{"compound": "SrFCl", "space_group": "P63/mmc", "system": "(11-20) surface, 8.2 Å film", "method": "PBE+D3", "EA [eV]": 1.5}
{"compound": "wurtzite CdS", "space_group": "P63mc", "system": "(10-10) surface, 10.7 Å film", "method": "r2SCAN meta-GGA", "E_surf [J/m^2]": 0.4}
{"compound": "InGaZnO4", "space_group": "R3m", "system": "(11-20) surface, 8.4 Å film", "method": "GGA-PBE", "E_surf [J/m^2]": 1.0}
{"compound": "Zr₄CN₃", "space_group": "C2/m", "system": "neutral point defect Nᵢ, 32-atom supercell", "method": "r2SCAN meta-GGA", "density of states within about 0.4 eV of the Fermi energy [states/eV per atom]": 0.237}
{"compound": "orthorhombic PtSi", "space_group": "Pnma", "system": "(001) surface, 11.9 Å film", "method": "GGA-PBEsol", "density of states within about 0.2 eV of the Fermi energy [states/eV per atom]": 0.312}
{"compound": "SbAs₃N₄", "system": "2D sheet", "method": "DFT-LDA", "remark": "doubtful: it relaxed to a cell whose proportions differ from the given one's by over 8%", "calculated bandgap [eV]": 1.8}
{"compound": "alpha-Al₂S₃", "system": "point defect P_S (site 2 of 3), 1 of 18 replaced", "method": "MACE-MPA-0 (machine-learned potential)", "substitution energy E_sub [eV]": 1.9}
{"compound": "Pt3Cu", "space_group": "Pmmm", "system": "(110) surface, 4.5 Å film", "method": "GGA-PBE", "E_surf [J/m^2]": 1.5}
{"compound": "titanium tin sulfide TiSn₂S₆", "space_group": "C2/m", "system": "2D sheet, 1L", "method": "DFT-LDA", "directional harmonic mean hole mass ⟨1/mh*⟩⁻¹ [m_e]": 0.288}
{"compound": "Mo₂SSe₂Te", "space_group": "P3m1", "system": "neutral point defect v_Mo (next to 3 Se and 3 Te), +1.6% biaxial strain in the (0001) plane, 24-atom supercell", "method": "PBE+D3(BJ)", "mean outward NN displacement Δr around the defect [Å]": -0.085, "max. displacement of host atoms [Å]": 0.136}
{"compound": "NbHfCN", "space_group": "R3m", "system": "neutral point defect v_Nb, vs. pure elements, 28 atoms/cell", "method": "PET-OMat-S (machine-learned potential)", "defect formation energy [eV]": 3.1}
{"compound": "simple cubic Ge", "space_group": "Pm3̄m", "system": "(111) face, 4.6 Å thick", "method": "GGA-PBEsol", "mean distance to the closest neighbouring atom [Å]": 2.549, "film thickness t from the outermost nuclear positions [Å]": 2.646, "minimum distance between any two atoms [Å]": 2.549}
{"compound": "gallium aluminum phosphide GaAl₂P₃", "space_group": "P3m1", "system": "(112̄0) face, 3.9 Å thick", "method": "revPBE", "EA [eV]": 3.5}
{"compound": "Al4B4N4AsP3", "space_group": "P-6m2", "method": "DFT-LDA", "remark": "doubtful: the gap is so narrow that the bands may be crossed or inverted", "calculated bandgap [eV]": 0.0}
{"compound": "Heusler FeCo₂Si", "method": "r2SCAN meta-GGA", "remark": "doubtful", "density of states within about 0.2 eV of the Fermi energy [states/eV per atom]": 0.207, "DOS spin polarization near EF [%]": 36.51}
{"compound": "ullmannite-type PdSbS", "space_group": "P213", "system": "(001) surface, 9.4 Å film", "method": "r2SCAN meta-GGA", "remark": "doubtful: it includes the strain energy of another functional's geometry", "E_surf [J/m^2]": 0.5}
{"compound": "indium gallium nitride In₂GaN₃", "space_group": "I4̄m2", "system": "(100) face, 6.9 Å thick", "method": "GGA-PBE", "calculated bandgap [eV]": 0.6}
{"compound": "hafnium zirconium oxide HfZrO₄", "space_group": "P4̄2₁m", "system": "neutral point defect v_Hf, 24-atom supercell", "method": "GGA-PBEsol", "remark": "doubtful", "net spin magnetic moment per cell [Bohr magnetons]": 4, "largest local spin magnetic moment μ_spin [Bohr magnetons]": 0.797}
{"compound": "RhCo", "space_group": "P-6m2", "system": "(11-20) surface, 9.2 Å film", "method": "GGA-PBEsol", "E_vac − EF [eV]": 4.6}
{"compound": "ScAlN2", "space_group": "I41/amd", "system": "(001) surface, 8.4 Å film", "method": "LAK", "EA [eV]": 2.0}
{"compound": "magnesium zinc oxide Mg₂ZnO₃", "space_group": "P3̄m1", "system": "(101̄0) face, 5.2 Å thick", "method": "GGA-PBEsol", "EA [eV]": 4.3}
{"compound": "Cu2GaAlO4", "space_group": "P-3m1", "system": "(11-20) surface, 4.4 Å film", "method": "r²SCAN+D3(BJ)-ATM", "EA [eV]": 3.5}
{"compound": "CoFe intermetallic", "space_group": "Cmmm", "system": "(100) face, 6.9 Å thick", "method": "GGA-PBE", "E_vac − EF [eV]": 3.6}
{"compound": "Pb₃GeS₄", "system": "2D sheet", "method": "DFT-LDA", "remark": "doubtful", "IP [eV]": 4.3}